DFT results

With r²SCAN+U shifted to the HSE06 gap, we obtain for CrIrSbO6 (P42nm) a refractive index at 589 nm (across c) of 1.87 and a refractive index at 589 nm (along c) of 1.67.
Calculations on Tl3Bi2NpSe6 (C2/m) with r²SCAN+rVV10 shifted to the HSE06 gap yield a refractive index at 589 nm (at 5° from b) of 4.08, a refractive index at 589 nm (at 51° from c) of 4.11 and a refractive index at 589 nm (at 33° from a) of 4.26.
Calculations on AgScSeS (R3m) with r²SCAN shifted to the HSE06 gap yield a refractive index at 589 nm (across c) of 3.01 and a refractive index at 589 nm (along c) of 3.03.
With r²SCAN shifted to the HSE06 gap, we obtain for RbPN2 (C2/c) a refractive index at 589 nm (along b) of 1.72, a refractive index at 589 nm (perpendicular to the bc plane) of 1.74 and a refractive index at 589 nm (along c) of 1.86.
With r²SCAN+rVV10 shifted to the HSE06 gap, we obtain for K2Tl2P2S6 (C2/m) a refractive index at 589 nm (nearly perpendicular to the bc plane) of 2.28, a refractive index at 589 nm (at 8° from c) of 2.34 and a refractive index at 589 nm (along b) of 2.46.
Calculations on C15H12BrNO2S (P-1) with r²SCAN+rVV10 shifted to the HSE06 gap yield a refractive index at 589 nm (at 57° from b) of 1.57, a refractive index at 589 nm (at 30° from a) of 2.00 and a refractive index at 589 nm (at 32° from c) of 2.50.
Calculations on C18H16O5S (P-1) with r²SCAN+rVV10 shifted to the HSE06 gap yield a refractive index at 589 nm (at 40° from a) of 1.61, a refractive index at 589 nm (nearly perpendicular to the ac plane) of 1.91 and a refractive index at 589 nm (at 34° from c) of 2.11.
Calculations on perovskite NdTiO3 with r²SCAN+U shifted to the HSE06 gap yield a refractive index at 589 nm (along a) of 2.55, a refractive index at 589 nm (along b) of 2.37 and a refractive index at 589 nm (along c) of 2.53.
With r²SCAN shifted to the HSE06 gap, we obtain for Ba5Ru2O10 (C2221) a refractive index at 589 nm (along a) of 2.31, a refractive index at 589 nm (along b) of 2.29 and a refractive index at 589 nm (along c) of 2.45.
With r²SCAN shifted to the HSE06 gap, we obtain for SrMoO4 (C2/m) a refractive index at 589 nm (at 31° from a) of 1.80, a refractive index at 589 nm (along b) of 1.82 and a refractive index at 589 nm (at 41° from c) of 1.85. Experiment gives SrMoO4 (I41/a) a refractive index of 1.921 (at 589 nm, in the basal plane).
With r²SCAN shifted to the HSE06 gap, we obtain for LaBi7Ti6O24 (P1) a refractive index at 589 nm (at 43° from b) of 2.40, a refractive index at 589 nm (at 34° from c) of 2.41 and a refractive index at 589 nm (at 5° from a) of 2.46.
With r²SCAN+rVV10 shifted to the HSE06 gap, we obtain for AsTeS3 (P21/c) a refractive index at 589 nm (along b) of 3.07, a refractive index at 589 nm (at 27° from c) of 3.24 and a refractive index at 589 nm (at 29° from a) of 5.30.
Calculations on RbKPb2As2 (P3m1) with r²SCAN+rVV10 shifted to the HSE06 gap yield a refractive index at 589 nm (across c) of 4.26 and a refractive index at 589 nm (along c) of 3.13.
Calculations on scheelite-type TbCrO4 with r²SCAN+U shifted to the HSE06 gap yield a refractive index at 589 nm (across c) of 2.35 and a refractive index at 589 nm (along c) of 2.23.
With r²SCAN+rVV10 shifted to the HSE06 gap, we obtain for grumiplucite (Bi2HgS4) (C2/m) a refractive index at 589 nm (at 21° from c) of 3.61, a refractive index at 589 nm (at 50° from a) of 3.70 and a refractive index at 589 nm (along b) of 3.75.
Calculations on C3H2KN5O5 (P21/c) with r²SCAN+rVV10 shifted to the HSE06 gap yield a refractive index at 589 nm (along b) of 1.72, a refractive index at 589 nm (at 11° from a) of 1.90 and a refractive index at 589 nm (at 23° from c) of 1.98.
With r²SCAN+rVV10 shifted to the HSE06 gap, we obtain for C8H10N8O2 (P21/c) a refractive index at 589 nm (at 30° from a) of 1.51, a refractive index at 589 nm (at 31° from c) of 2.00 and a refractive index at 589 nm (along b) of 2.15.
Calculations on Hf2Pd2AlSb (I-42d) with r²SCAN shifted to the HSE06 gap yield a refractive index at 589 nm (across c) of 4.77 and a refractive index at 589 nm (along c) of 5.00.
With r²SCAN shifted to the HSE06 gap, we obtain for In3AsO7 (C2221) a refractive index at 589 nm (along a) of 2.05, a refractive index at 589 nm (along b) of 2.05 and a refractive index at 589 nm (along c) of 2.07.
Calculations on SrOsF6 (P-1) with r²SCAN shifted to the HSE06 gap yield a refractive index at 589 nm (at 30° from b) of 1.63, a refractive index at 589 nm (at 24° from c) of 1.65 and a refractive index at 589 nm (at 51° from a) of 1.70.
With r²SCAN shifted to the HSE06 gap, we obtain for CaCuSbSe3 (P21/m) a refractive index at 589 nm (at 16° from a) of 3.77, a refractive index at 589 nm (at 27° from c) of 4.03 and a refractive index at 589 nm (along b) of 4.09.
Calculations on Li2LaCeS4 (P2/m) with r²SCAN shifted to the HSE06 gap yield a refractive index at 589 nm (perpendicular to the bc plane) of 2.15, a refractive index at 589 nm (along b) of 2.26 and a refractive index at 589 nm (along c) of 2.26.
Calculations on K2CmF6 (Immm) with r²SCAN shifted to the HSE06 gap yield a refractive index at 589 nm (along a) of 1.57, a refractive index at 589 nm (along b) of 1.57 and a refractive index at 589 nm (along c) of 1.63.
Calculations on TlPuI4 (C2/m) with r²SCAN+rVV10 shifted to the HSE06 gap yield a refractive index at 589 nm (nearly perpendicular to the bc plane) of 2.12, a refractive index at 589 nm (at 6° from b) of 2.17 and a refractive index at 589 nm (at 4° from c) of 2.23.